DFT results

compound & space group & method & result \\
\hline
NbTa$_2$Se$_2$S$_4$ & Cm, No. 8 & DFT-r2SCAN & shear modulus G 22 GPa; Young's modulus 56 GPa \\
Sn$_4$HgS$_8$ & R$\bar{3}$m, No. 166 & r2SCAN+rVV10 & volume 23.9 Å³/atom \\